Q: What does r2SCAN give for monoclinic CsRh$_5$S$_8$ in C2/m (temperature: 300)?
A: The lattice thermal conductivity along the most conductive direction at 300 K (BTE, r2SCAN) is 5.64 W m-1 K-1, the isotope-pure κ$_{ph}$ at T = 300 K, averaged over directions (BTE, r2SCAN) is 3.15 W m-1 K-1, the 4ph scattering rate Γ$_{4ph}$ normalised by the total rate for heat-carrying modes at 300 K (BTE with r2SCAN force constants) is 11.1 %, the phonon mean free path at 50% cumulative lattice thermal conductivity at 300 K (BTE, r2SCAN) is 9.6 nm, the lattice thermal conductivity κ$_a$ at 300 K from r2SCAN BTE calculations is 2.00 W m-1 K-1 and the κ$_L$ along b at 300 K (r2SCAN, phonon BTE) is 5.64 W m-1 K-1.

Task: estimate the r²SCAN+rVV10 result for orthorhombic MgGa$_2$GeN$_4$ in Pmn2$_1$ (temperature: 300).
Answer: lattice thermal conductivity along the most conductive direction at 300 K (BTE, r2SCAN) 98.47 W m-1 K-1, isotope-pure κ$_{ph}$ at T = 300 K, averaged over directions (BTE, r2SCAN) 102.01 W m-1 K-1, 4ph scattering rate Γ$_{4ph}$ normalised by the total rate for heat-carrying modes at 300 K (BTE with r2SCAN force constants) 2.7 %, phonon mean free path at 50% cumulative lattice thermal conductivity at 300 K (BTE, r2SCAN) 459.0 nm, lattice thermal conductivity κ$_a$ at 300 K from r2SCAN BTE calculations 93.91 W m-1 K-1 and κ$_L$ along b at 300 K (r2SCAN, phonon BTE) 90.97 W m-1 K-1

Task: estimate the r²SCAN+rVV10 result for CuGe2P3 in Cc (temperature: 300).
Answer: lattice thermal conductivity along the most conductive direction at 300 K (BTE, r2SCAN) 42.25 W m-1 K-1, isotope-pure κ$_{ph}$ at T = 300 K, averaged over directions (BTE, r2SCAN) 43.07 W m-1 K-1, 4ph scattering rate Γ$_{4ph}$ normalised by the total rate for heat-carrying modes at 300 K (BTE with r2SCAN force constants) 9.2 %, phonon mean free path at 50% cumulative lattice thermal conductivity at 300 K (BTE, r2SCAN) 311.6 nm, lattice thermal conductivity κ$_a$ at 300 K from r2SCAN BTE calculations 42.24 W m-1 K-1 and κ$_L$ along b at 300 K (r2SCAN, phonon BTE) 37.95 W m-1 K-1
Experimentally, CuGe2P3 (phase not stated) has a thermal conductivity of 3.76 W/(m K) (300 K).

Q: What does r2SCAN give for LiAlW2Si3N8 in Cm (temperature: 300)?
A: The lattice thermal conductivity along the most conductive direction at 300 K (BTE, r2SCAN) is 151.37 W m-1 K-1, the isotope-pure κ$_{ph}$ at T = 300 K, averaged over directions (BTE, r2SCAN) is 105.13 W m-1 K-1, the 4ph scattering rate Γ$_{4ph}$ normalised by the total rate for heat-carrying modes at 300 K (BTE with r2SCAN force constants) is 2.6 %, the phonon mean free path at 50% cumulative lattice thermal conductivity at 300 K (BTE, r2SCAN) is 220.9 nm, the lattice thermal conductivity κ$_a$ at 300 K from r2SCAN BTE calculations is 9.36 W m-1 K-1 and the κ$_L$ along b at 300 K (r2SCAN, phonon BTE) is 151.37 W m-1 K-1.

Task: estimate the r2SCAN result for Zn2Si2SbAs3 in C2.
Answer: lattice thermal conductivity along the most conductive direction at 300 K (BTE, r2SCAN) 17.41 W m-1 K-1

Q: What does r²SCAN+rVV10 give for wurtzite beryllium monoxide (temperature: 300, grain: 20)?
A: The lattice thermal conductivity along the most conductive direction at 300 K (BTE, r2SCAN) is 393.75 W m-1 K-1, the isotope-pure κ$_{ph}$ at T = 300 K, averaged over directions (BTE, r2SCAN) is 400.09 W m-1 K-1, the 4ph scattering rate Γ$_{4ph}$ normalised by the total rate for heat-carrying modes at 300 K (BTE with r2SCAN force constants) is 5.0 %, the phonon mean free path at 50% cumulative lattice thermal conductivity at 300 K (BTE, r2SCAN) is 106.3 nm, the lattice thermal conductivity κ$_a$ at 300 K from r2SCAN BTE calculations is 393.75 W m-1 K-1 and the κ$_L$ along b at 300 K (r2SCAN, phonon BTE) is 393.75 W m-1 K-1.
In experiments on it, the thermal conductivity is 370 W/(m K) (bromellite, in the basal plane).

Q: What does r2SCAN give for orthorhombic RbGe$_3$As$_3$ in Pnma (temperature: 300)?
A: The lattice thermal conductivity along the most conductive direction at 300 K (BTE, r2SCAN) is 4.95 W m-1 K-1, the isotope-pure κ$_{ph}$ at T = 300 K, averaged over directions (BTE, r2SCAN) is 2.21 W m-1 K-1, the 4ph scattering rate Γ$_{4ph}$ normalised by the total rate for heat-carrying modes at 300 K (BTE with r2SCAN force constants) is 11.4 %, the phonon mean free path at 50% cumulative lattice thermal conductivity at 300 K (BTE, r2SCAN) is 16.4 nm, the lattice thermal conductivity κ$_a$ at 300 K from r2SCAN BTE calculations is 0.98 W m-1 K-1 and the κ$_L$ along b at 300 K (r2SCAN, phonon BTE) is 4.95 W m-1 K-1.

Q: What does r²SCAN+rVV10 give for rhombohedral CsGe$_7$P$_{15}$ in R3m (temperature: 300)?
A: The lattice thermal conductivity along the most conductive direction at 300 K (BTE, r2SCAN) is 7.69 W m-1 K-1, the isotope-pure κ$_{ph}$ at T = 300 K, averaged over directions (BTE, r2SCAN) is 7.51 W m-1 K-1, the 4ph scattering rate Γ$_{4ph}$ normalised by the total rate for heat-carrying modes at 300 K (BTE with r2SCAN force constants) is 8.0 %, the phonon mean free path at 50% cumulative lattice thermal conductivity at 300 K (BTE, r2SCAN) is 79.7 nm, the lattice thermal conductivity κ$_a$ at 300 K from r2SCAN BTE calculations is 6.78 W m-1 K-1 and the κ$_L$ along b at 300 K (r2SCAN, phonon BTE) is 6.78 W m-1 K-1.

Task: estimate the r2SCAN result for orthorhombic HgAs$_2$ in Pna2$_1$ (temperature: 300).
Answer: lattice thermal conductivity along the most conductive direction at 300 K (BTE, r2SCAN) 0.97 W m-1 K-1, isotope-pure κ$_{ph}$ at T = 300 K, averaged over directions (BTE, r2SCAN) 0.80 W m-1 K-1, 4ph scattering rate Γ$_{4ph}$ normalised by the total rate for heat-carrying modes at 300 K (BTE with r2SCAN force constants) 23.0 %, phonon mean free path at 50% cumulative lattice thermal conductivity at 300 K (BTE, r2SCAN) 53.2 nm, lattice thermal conductivity κ$_a$ at 300 K from r2SCAN BTE calculations 0.84 W m-1 K-1 and κ$_L$ along b at 300 K (r2SCAN, phonon BTE) 0.60 W m-1 K-1

Q: What does r²SCAN+rVV10 give for Ga2TeS4 in I4/m (temperature: 300)?
A: The lattice thermal conductivity along the most conductive direction at 300 K (BTE, r2SCAN) is 8.22 W m-1 K-1, the isotope-pure κ$_{ph}$ at T = 300 K, averaged over directions (BTE, r2SCAN) is 6.60 W m-1 K-1, the 4ph scattering rate Γ$_{4ph}$ normalised by the total rate for heat-carrying modes at 300 K (BTE with r2SCAN force constants) is 6.4 %, the phonon mean free path at 50% cumulative lattice thermal conductivity at 300 K (BTE, r2SCAN) is 70.1 nm, the lattice thermal conductivity κ$_a$ at 300 K from r2SCAN BTE calculations is 5.61 W m-1 K-1 and the κ$_L$ along b at 300 K (r2SCAN, phonon BTE) is 5.61 W m-1 K-1.

Q: What does r²SCAN+rVV10 give for rhombohedral ordered Hg$_{0.125}$Cd$_{0.875}$S$_2$ in R$\bar{3}$ (temperature: 300)?
A: The lattice thermal conductivity along the most conductive direction at 300 K (BTE, r2SCAN) is 1.62 W m-1 K-1, the isotope-pure κ$_{ph}$ at T = 300 K, averaged over directions (BTE, r2SCAN) is 1.56 W m-1 K-1, the 4ph scattering rate Γ$_{4ph}$ normalised by the total rate for heat-carrying modes at 300 K (BTE with r2SCAN force constants) is 12.5 %, the phonon mean free path at 50% cumulative lattice thermal conductivity at 300 K (BTE, r2SCAN) is 13.8 nm, the lattice thermal conductivity κ$_a$ at 300 K from r2SCAN BTE calculations is 1.52 W m-1 K-1 and the κ$_L$ along b at 300 K (r2SCAN, phonon BTE) is 1.52 W m-1 K-1.

Q: What does r2SCAN give for rhombohedral LaFe$_6$Ni$_2$TlSb$_{24}$ in R$\bar{3}$ (temperature: 300)?
A: The lattice thermal conductivity along the most conductive direction at 300 K (BTE, r2SCAN) is 2.62 W m-1 K-1, the isotope-pure κ$_{ph}$ at T = 300 K, averaged over directions (BTE, r2SCAN) is 2.43 W m-1 K-1, the 4ph scattering rate Γ$_{4ph}$ normalised by the total rate for heat-carrying modes at 300 K (BTE with r2SCAN force constants) is 8.9 %, the phonon mean free path at 50% cumulative lattice thermal conductivity at 300 K (BTE, r2SCAN) is 44.4 nm, the lattice thermal conductivity κ$_a$ at 300 K from r2SCAN BTE calculations is 2.31 W m-1 K-1 and the κ$_L$ along b at 300 K (r2SCAN, phonon BTE) is 2.31 W m-1 K-1.